DFT results

| Formula | Case | Theory | Remark | Smallest-magnitude principal value of the ²⁷Al hyperfine tensor [MHz] | Principal ²⁷Al hyperfine coupling of second-largest magnitude [MHz] | Aluminum-27 A-tensor principal value with the largest magnitude [MHz] |
|---|---|---|---|---|---|---|
| AlN | vanadium on the aluminum site, charge +1, spin 1/2, about Cs symmetry, nucleus: Al with 4 N at 1.87 to 1.92 Å, 3.15 Å from the atom with the most spin, mean of 2 alike | HSE06 | sensitive to the k-mesh; the isotropic part lacks core polarization | 10.8 | 11.3 | 14.8 |
| theta-Al₂O₃ | hafnium on the aluminum site (Hf_Al), charge 0, spin 1/2, on the Al site with 6 O at a mean 1.93 Å, about Cs symmetry, nucleus: Al with 4 O at 1.76 to 1.79 Å, 3.0 Å from the atom with the most spin, mean of 2 alike | HSE06 | the isotropic part lacks core polarization | 6.21 | 7.09 | 23.4 |